{"formula": "Zn3PtCa4", "sg": "Pmm2", "xc": "r²SCAN", "root-mean-square Fermi velocity [×10⁶ m/s]": 0.47, "Allen–Dynes logarithmically averaged phonon energy [meV]": 11, "coupling-weighted RMS phonon energy [meV]": 14, "λ⟨(ħω)²⟩ [meV²]": 75, "λ-weighted median phonon energy [meV]": 12, "maximum phonon energy [meV]": 26}
{"formula": "RuMnBa4O8", "sg": "Cmmm", "case": "Mn 2p3/2 core electrons", "xc": "r²SCAN+U", "core-level binding energy referenced to the VBM [eV]": 642.43}
{"formula": "ZnMnLa2As2O2", "sg": "P-4m2", "xc": "r²SCAN", "root-mean-square displacement of lanthanum along the c axis at 298 K [Å]": 0.085, "u_rms of La perpendicular to c at 298 K [Å]": 0.074, "root-mean-square displacement of manganese along the c axis at 298 K [Å]": 0.096, "u_rms of Mn perpendicular to c at 298 K [Å]": 0.091, "root-mean-square displacement of zinc along the c axis at 298 K [Å]": 0.113, "u_rms of Zn perpendicular to c at 298 K [Å]": 0.094}
{"formula": "Mg5CaSb4", "sg": "P-3m1", "xc": "r²SCAN+rVV10", "√⟨u²⟩ per Cartesian component for Ca at 298 K [Å]": 0.113, "√⟨u²⟩ per Cartesian component for Mg at 298 K [Å]": 0.125, "√⟨u²⟩ per Cartesian component for Sb at 298 K [Å]": 0.106}
{"formula": "Cu2SiO3", "sg": "Imm2", "case": "conduction electrons", "xc": "r²SCAN with spin–orbit coupling", "remark": "The undoped crystal's own electrons and holes change the coefficient by 10 μV/K or more up to 10¹⁸ per cm³ at 900 K, and the second set's often at heavier doping and lower temperature too. Those values hang on the gap, and on giving electrons and holes the same relaxation time. r2SCAN usually makes a gap too narrow. HSE06 gives these bands a gap of 2.34 eV", "900 K Seebeck coefficient when doped to 1e+18 carriers per cubic centimeter [μV K⁻¹]": -483, "900 K Seebeck coefficient when doped to 1e+19 carriers per cubic centimeter [μV K⁻¹]": -378, "900 K Seebeck coefficient when doped to 1e+20 carriers per cubic centimeter [μV K⁻¹]": -193, "900 K Seebeck coefficient when doped to 1e+21 carriers per cubic centimeter [μV K⁻¹]": -62}
{"formula": "CaV2O9P2", "sg": "Pnma", "case": "calculated at 600 K", "xc": "r²SCAN+U", "intragrain lattice thermal conductivity along a for a grain size of 100 nm [W m⁻¹ K⁻¹]": 1.5, "lattice thermal conductivity along the b axis within a single 100 nm grain [W m⁻¹ K⁻¹]": 1.7, "lattice thermal conductivity along the c axis within a single 100 nm grain [W m⁻¹ K⁻¹]": 0.97}
{"formula": "SrS4O13", "sg": "C2/c", "xc": "r²SCAN", "Fröhlich coupling constant α for electrons": 4.42, "electron polaron stabilization energy [meV]": 214, "polaron effective mass m*p (electron) [m_e]": 2.3, "Fröhlich electron-phonon coupling parameter for holes": 20.3, "mean LO phonon frequency ωLO [meV]": 46}
{"formula": "SnGeSe2", "sg": "Pmn2_1", "case": "calculated at 300 K", "xc": "r²SCAN+rVV10", "cubic anharmonicity of the forces at classical thermal amplitudes as a percentage of the harmonic term": 21, "percent of heat-carrying phonon scattering due to four-phonon processes": 14, "100 × κC/(κP + κC)": 3}
{"formula": "BiGa8As7", "sg": "F-43m", "case": "calculated at 300 K", "xc": "r²SCAN", "phononic part of the thermal conductivity [W m⁻¹ K⁻¹]": 18, "lattice thermal conductivity without isotope scattering [W m⁻¹ K⁻¹]": 19, "lattice thermal conductivity at a crystallite size of 100 nm [W m⁻¹ K⁻¹]": 8.2, "phononic thermal diffusivity [mm²/s]": 11, "constant-volume heat capacity [MJ/(m³ K)]": 1.63, "anharmonic linewidth/frequency (heat-capacity-weighted, %)": 0.53}
{"formula": "SnMg2GeN4", "sg": "Pmn2_1", "xc": "r²SCAN", "F_vib including zero-point energy at 50 K [meV/atom]": 78, "F_vib including zero-point energy at 100 K [meV/atom]": 77, "F_vib including zero-point energy at 200 K [meV/atom]": 71, "F_vib including zero-point energy at 298 K [meV/atom]": 58, "F_vib including zero-point energy at 600 K [meV/atom]": -15, "F_vib including zero-point energy at 1000 K [meV/atom]": -165}
{"formula": "MgCrF4", "sg": "C2/c", "xc": "r²SCAN+U", "remark": "without LO-TO splitting", "highest optical phonon frequency at Γ [cm⁻¹]": 521}
{"formula": "AgGaSiS4", "sg": "I-4", "xc": "r²SCAN", "largest squared electromechanical coupling factor for thickness-shear vibration [%]": 2.7, "largest thin-film piezoelectric coefficient e31,f [C/m²]": 0.29, "highest piezoelectric harvester figure of merit [GPa]": 1.1}
{"formula": "CoCu2O3", "sg": "Pmmn", "xc": "r²SCAN+U", "mass-specific isochoric heat capacity at 298 K [J g⁻¹ K⁻¹]": 0.522}
{"formula": "lithium zinc thiophosphate (LiZnPS4)", "sg": "I-4", "xc": "r²SCAN", "lithium phonon band centre [cm⁻¹]": 322, "zinc phonon band centre [cm⁻¹]": 142, "phosphorus phonon band centre [cm⁻¹]": 411, "sulfur phonon band centre [cm⁻¹]": 253}
{"formula": "Ir2YSi2", "sg": "I4/mmm", "xc": "r²SCAN", "plasma frequency along the a axis [eV]": 3.9, "plasma energy along the c axis [eV]": 5.5}
{"formula": "AlCd2AgO4", "sg": "I-42m", "case": "calculated at 300 K", "xc": "r²SCAN", "cutoff frequency for 50% of the phonon heat transport in 100 nm grains [cm⁻¹]": 74, "cutoff frequency for 90% of the phonon heat transport in 100 nm grains [cm⁻¹]": 287}